First-principles data

At the MS-PBEl level, a neutral Al vacancy in AgCu2Al in P4mm (32-atom cell) shows a density of states within about 0.4 eV of the Fermi level of 0.283 states/eV per atom.